Calculated properties

Q: What does DFT-r2SCAN give for NbRu [P4/mmm]?
A: The bulk modulus is 249 GPa.

Q: What does DFT-r2SCAN give for Y2AuSi3 [Fddd]?
A: The bulk modulus is 109 GPa.

Q: What does r²SCAN+rVV10 give for dysprosium sulfofluoride [P4/nmm]?
A: The bulk modulus is 123 GPa.

Q: What does DFT-r2SCAN give for AlFeHf [Amm2]?
A: The bulk modulus is 135 GPa.

Task: estimate the DFT-r2SCAN result for NbRh6Zr [Fm-3m].
Answer: bulk modulus 252 GPa

Q: What does DFT-r2SCAN give for CInZr3 [Pm-3m]?
A: The bulk modulus is 139 GPa.

Q: What does DFT-r2SCAN give for Al5Mn4Ru [P4/m]?
A: The bulk modulus is 109 GPa.

Task: estimate the DFT-r2SCAN result for Y2HgO4 [C2/m].
Answer: bulk modulus 122 GPa

Q: What does DFT-r2SCAN give for Co3Sn2Ti2 [P-4m2]?
A: The bulk modulus is 151 GPa.

Q: What does DFT-r2SCAN give for Ag2Ca [Imma]?
A: The bulk modulus is 56 GPa.

Task: estimate the DFT-r2SCAN result for tungsten digermanide [Pnma].
Answer: bulk modulus 185 GPa

Task: estimate the r²SCAN+rVV10 result for Tl3GeTe3 [P-1].
Answer: bulk modulus 20 GPa

Q: What does DFT-r2SCAN give for CdCsSe3Sm [Cmcm]?
A: The bulk modulus is 24 GPa.

Task: estimate the DFT-r2SCAN result for As4Ba3Pt4 [Immm].
Answer: bulk modulus 82 GPa

Q: What does DFT-r2SCAN give for BCa3O3P [P6_3/mmc]?
A: The bulk modulus is 72 GPa.

Q: What does DFT-r2SCAN give for CdLaTl [P6_3/mmc]?
A: The bulk modulus is 54 GPa.

Task: estimate the r²SCAN+rVV10 result for bismuth diselenide [C2/m].
Answer: bulk modulus 32 GPa

Task: estimate the DFT-r2SCAN result for TiFeNi6 [P4/mmm].
Answer: bulk modulus 213 GPa

Q: What does DFT-r2SCAN give for CaIrIn4 [Pmma]?
A: The bulk modulus is 73 GPa.

Task: estimate the r²SCAN+rVV10 result for As3GaIn2 [I-4m2].
Answer: bulk modulus 64 GPa

Task: estimate the DFT-r2SCAN result for YTh3 [Pm-3m].
Answer: bulk modulus 50 GPa

Task: estimate the r²SCAN+rVV10 result for CoISe [Pmmn].
Answer: bulk modulus 36 GPa

Task: estimate the DFT-r2SCAN result for Cd2CuGaS4 [I-42m].
Answer: bulk modulus 70 GPa

Q: What does r²SCAN+rVV10 give for H6MgSr2 [P-3]?
A: The bulk modulus is 39 GPa.

Q: What does DFT-r2SCAN give for Sc2HfN3 [P-3m1]?
A: The bulk modulus is 232 GPa.

Task: estimate the DFT-r2SCAN result for N3YZr2 [I4/mmm].
Answer: bulk modulus 226 GPa

Q: What does DFT-r2SCAN give for Au2O3 [Fdd2]?
A: The bulk modulus is 104 GPa.

Q: What does r²SCAN+D4 give for S2Sb3Te [P-3m1]?
A: The bulk modulus is 33 GPa.

Q: What does DFT-r2SCAN give for ZnGeTeO6 [P312]?
A: The bulk modulus is 154 GPa.

Task: estimate the DFT-PBEsol result for La4N2O [R-3m].
Answer: bulk modulus 67 GPa

Q: What does DFT-r2SCAN give for Al3N5Ra3 [C2/c]?
A: The bulk modulus is 83 GPa.

Q: What does DFT-r2SCAN give for Sr2ZnN2 [I4/mmm]?
A: The bulk modulus is 73 GPa.